[r²SCAN+rVV10] SmAuBi2 [No. 129]: per-atom electron population of the occupied Sm(5d) states = 2.3, normalized first moment of the occupied Sm 5d projected density of states about EF = -2.66 eV, per-atom electron population of the occupied Au(5d) states = 9.7, normalized first moment of the occupied Au 5d projected density of states about EF = -4.80 eV, per-atom electron population of the occupied Bi(6s) states = 1.8, normalized first moment of the occupied Bi 6s projected density of states about EF = -11.15 eV
[DFT (r2SCAN)] Sc12In3Al [No. 123]: per-atom electron population of the occupied Al(3p) states = 2.8, normalized first moment of the occupied Al 3p projected density of states about EF = -1.82 eV
[r²SCAN+rVV10] C8H12MnN2O4S [No. 26]: per-atom electron population of the occupied C(2p) states = 2.8, occupied C 2p band centre relative to the VBM = -5.62 eV, per-atom electron population of the occupied O(2p) states = 4.9, occupied O 2p band centre relative to the VBM = -4.86 eV, per-atom electron population of the occupied S(3p) states = 1.2, occupied S 3p band centre relative to the VBM = -8.05 eV
[DFT (r2SCAN)] Ag3IF3 [No. 12]: per-atom electron population of the occupied Ag(4d) states = 9.8, normalized first moment of the occupied Ag 4d projected density of states about EF = -2.23 eV, per-atom electron population of the occupied I(5p) states = 5.1, normalized first moment of the occupied I 5p projected density of states about EF = -3.08 eV, per-atom electron population of the occupied F(2p) states = 5.7, normalized first moment of the occupied F 2p projected density of states about EF = -3.64 eV
[DFT (r2SCAN)] Rb2GdF6 [No. 189]: per-atom electron population of the occupied Rb(4p) states = 6.0, normalized first moment of the occupied Rb 4p projected density of states about EF = -6.76 eV, per-atom electron population of the occupied Gd(5d) states = 0.9, normalized first moment of the occupied Gd 5d projected density of states about EF = -2.11 eV, per-atom electron population of the occupied Gd(4f) states = 7.0, normalized first moment of the occupied Gd 4f projected density of states about EF = -0.47 eV
[r²SCAN+rVV10] K2YPaS4 [P2/m]: per-atom electron population of the occupied S(3p) states = 4.8, normalized first moment of the occupied S 3p projected density of states about EF = -4.14 eV
[DFT (r2SCAN)] Ce2ScB6C3 [No. 191]: per-atom electron population of the occupied Ce(5d) states = 2.0, normalized first moment of the occupied Ce 5d projected density of states about EF = -4.03 eV, per-atom electron population of the occupied Ce(4f) states = 1.0, normalized first moment of the occupied Ce 4f projected density of states about EF = -0.96 eV, per-atom electron population of the occupied Sc(3d) states = 1.7, normalized first moment of the occupied Sc 3d projected density of states about EF = -2.95 eV
[r²SCAN+rVV10] C22H15ClN2 [No. 2]: per-atom electron population of the occupied Cl(3p) states = 5.1, occupied Cl 3p band centre relative to the VBM = -3.76 eV